First-principles data

formula  system  functional  remark  σ_surf along the 5.25 Å cell vector (tension-positive convention) [N/m]  surface stress in the in-plane direction orthogonal to the 5.25 Å edge of the surface cell (positive values tensile) [N/m]  abs. shear surface stress (along the 5.25 Å cell axis) [N/m]
m-HfO₂ (110) slab in vacuum (P21/c, 8 cation layers)  NH₃ uptake: 3 per 38 Å² per face  r2SCAN+rVV10  not checked against measurements  -0.56  0.54  0.22